Simulation summary

Crystal & System & Functional & Remark & Result \\
\hline
gaseous PCl2(NiPr2) & name: dichloro(diisopropylamino)phosphine & G0W0@ωB97X-D3(BJ)//ωB97X-D3(BJ) & - & binding energy of occupied level 1 counted down from the HOMO, degenerate levels counted once 9.2 eV; binding energy of occupied level 2 counted down from the HOMO, degenerate levels counted once 9.6 eV; binding energy of occupied level 3 counted down from the HOMO, degenerate levels counted once 11.0 eV; binding energy of occupied level 4 counted down from the HOMO, degenerate levels counted once 11.6 eV; binding energy of occupied level 5 counted down from the HOMO, degenerate levels counted once 11.8 eV; binding energy of occupied level 6 counted down from the HOMO, degenerate levels counted once 12.0 eV \\
gaseous SbH2(NCO) & name: dihydrido(isocyanato)antimony & G0W0@ωB97X-D3(BJ)//ωB97X-D3(BJ) & - & binding energy of occupied level 1 counted down from the HOMO, degenerate levels counted once 10.0 eV \\
gaseous ZnMe(OPh) & name: methyl(phenoxo)zinc & G0W0@ωB97X-D3(BJ)//ωB97X-D3(BJ) & - & binding energy of occupied level 1 counted down from the HOMO, degenerate levels counted once 7.9 eV \\
gaseous Hf(NHtBu)(OMe)3 & name: (tert-butylamido)trimethoxohafnium & G0W0@ωB97X-D3(BJ)//ωB97X-D3(BJ) & not checked against measurements & binding energy of occupied level 1 counted down from the HOMO, degenerate levels counted once 8.3 eV; binding energy of occupied level 2 counted down from the HOMO, degenerate levels counted once 9.9 eV; binding energy of occupied level 3 counted down from the HOMO, degenerate levels counted once 10.2 eV; binding energy of occupied level 4 counted down from the HOMO, degenerate levels counted once 10.5 eV; binding energy of occupied level 5 counted down from the HOMO, degenerate levels counted once 10.9 eV; binding energy of occupied level 6 counted down from the HOMO, degenerate levels counted once 11.1 eV \\
gaseous SnMe & name: methyltin & G0W0@ωB97X-D3(BJ)//ωB97X-D3(BJ) & not checked against measurements & binding energy of occupied level 1 counted down from the HOMO, degenerate levels counted once 6.7 eV; binding energy of occupied level 2 counted down from the HOMO, degenerate levels counted once 8.9 eV; binding energy of occupied level 3 counted down from the HOMO, degenerate levels counted once 9.2 eV; binding energy of occupied level 4 counted down from the HOMO, degenerate levels counted once 13.8 eV; binding energy of occupied level 5 counted down from the HOMO, degenerate levels counted once 13.9 eV; binding energy of occupied level 6 counted down from the HOMO, degenerate levels counted once 14.4 eV \\
gaseous SbH2(vinyl) & name: dihydrido(vinyl)antimony & G0W0@ωB97X-D3(BJ)//ωB97X-D3(BJ) & - & binding energy of occupied level 1 counted down from the HOMO, degenerate levels counted once 9.4 eV \\
gaseous Re(O)H & name: hydridooxorhenium & G0W0@ωB97X-D3(BJ)//ωB97X-D3(BJ) & not checked against measurements; a ground state's spin is unsure & binding energy of occupied level 1 counted down from the HOMO, degenerate levels counted once 8.1 eV; binding energy of occupied level 2 counted down from the HOMO, degenerate levels counted once 8.9 eV; binding energy of occupied level 3 counted down from the HOMO, degenerate levels counted once 9.1 eV; binding energy of occupied level 4 counted down from the HOMO, degenerate levels counted once 9.9 eV; binding energy of occupied level 5 counted down from the HOMO, degenerate levels counted once 12.2 eV; binding energy of occupied level 6 counted down from the HOMO, degenerate levels counted once 12.8 eV \\
gaseous Pd(OH)(hfac) & name: (hexafluoroacetylacetonato)(hydroxo)palladium & G0W0@ωB97X-D3(BJ)//ωB97X-D3(BJ) & not checked against measurements & binding energy of occupied level 1 counted down from the HOMO, degenerate levels counted once 9.6 eV; binding energy of occupied level 2 counted down from the HOMO, degenerate levels counted once 10.5 eV; binding energy of occupied level 3 counted down from the HOMO, degenerate levels counted once 10.5 eV; binding energy of occupied level 4 counted down from the HOMO, degenerate levels counted once 11.0 eV; binding energy of occupied level 5 counted down from the HOMO, degenerate levels counted once 11.3 eV; binding energy of occupied level 6 counted down from the HOMO, degenerate levels counted once 11.9 eV \\
gaseous BS & name: boron monosulfide & G0W0@ωB97X-D3(BJ)//ωB97X-D3(BJ) & not checked against measurements & binding energy of occupied level 1 counted down from the HOMO, degenerate levels counted once 11.4 eV; binding energy of occupied level 2 counted down from the HOMO, degenerate levels counted once 11.6 eV; binding energy of occupied level 3 counted down from the HOMO, degenerate levels counted once 14.3 eV; binding energy of occupied level 4 counted down from the HOMO, degenerate levels counted once 15.1 eV; binding energy of occupied level 5 counted down from the HOMO, degenerate levels counted once 22.9 eV \\
gaseous WCl5(OiPr) & name: pentachloro(isopropoxo)tungsten & G0W0@ωB97X-D3(BJ)//ωB97X-D3(BJ) & not checked against measurements & binding energy of occupied level 1 counted down from the HOMO, degenerate levels counted once 10.7 eV; binding energy of occupied level 2 counted down from the HOMO, degenerate levels counted once 11.4 eV; binding energy of occupied level 3 counted down from the HOMO, degenerate levels counted once 11.6 eV; binding energy of occupied level 4 counted down from the HOMO, degenerate levels counted once 11.7 eV; binding energy of occupied level 5 counted down from the HOMO, degenerate levels counted once 13.0 eV; binding energy of occupied level 6 counted down from the HOMO, degenerate levels counted once 13.5 eV \\
gaseous IrO2Br2 & name: dibromodioxoiridium & G0W0@ωB97X-D3(BJ)//ωB97X-D3(BJ) & not checked against measurements & binding energy of occupied level 1 counted down from the HOMO, degenerate levels counted once 9.7 eV; binding energy of occupied level 2 counted down from the HOMO, degenerate levels counted once 10.1 eV; binding energy of occupied level 3 counted down from the HOMO, degenerate levels counted once 11.0 eV; binding energy of occupied level 4 counted down from the HOMO, degenerate levels counted once 11.0 eV; binding energy of occupied level 5 counted down from the HOMO, degenerate levels counted once 11.3 eV; binding energy of occupied level 6 counted down from the HOMO, degenerate levels counted once 11.5 eV \\